DFT results

When ordered RbAuSe0.5S0.5 (Amm2) is calculated with r²SCAN+rVV10, the electron band mass is 0.42 m0.
We ran r²SCAN on BaCN2 (barium cyanamide) (P3_121) and found that its electron band mass is 0.73 m0.
When KBrF6 (potassium hexafluorobromate) (R-3m) is calculated with r²SCAN, the electron band mass is 4.60 m0.
We ran r²SCAN+rVV10 on K2SBr6 (Fm-3m) and found that its electron band mass is 0.32 m0.
When K2RhBr5 (Cmcm) is calculated with r²SCAN+rVV10, the electron band mass is 0.98 m0.
We ran r²SCAN on KZnPO4 (potassium zinc phosphate) (Pna2_1) and found that its electron band mass is 0.51 m0.
When Cd(C2H6OS)2(SCN)2 (P-1) is calculated with r²SCAN+rVV10, the electron band mass is 3.40 m0.
When BiInO4 (P2/c) is calculated with r²SCAN, the electron band mass is 0.14 m0.